First-principles data

| formula | system | method | remark | dissociation energy (T = 0 K) [eV] |
|---|---|---|---|---|
| gas-phase dissociation W(C2Me2)(CO)5⁺ → W(C2Me2)(CO)4 + CO⁺ | C2Me2: 2-butyne | ωB97M-V//ωB97X-D3(BJ) | not checked against measurements | 8.00 |